Computed values

- Ti₈Bi₂Sb (space group C2/m): r²SCAN plasma frequency 1.26 eV, rms Fermi velocity 1.65 ×10⁵ m/s, resistivity times mean free path 56.1 ×10⁻¹⁶ Ω m², lowest plasma frequency 0.96 eV, highest plasma frequency 1.63 eV, resistivity times mean free path along best axis 37.5 ×10⁻¹⁶ Ω m²
- V₃W₃B₈ (space group Pmm2): r²SCAN plasma frequency 4.19 eV, rms Fermi velocity 4.48 ×10⁵ m/s, resistivity times mean free path 13.8 ×10⁻¹⁶ Ω m², lowest plasma frequency 4.15 eV, highest plasma frequency 4.22 eV, resistivity times mean free path along best axis 13.2 ×10⁻¹⁶ Ω m²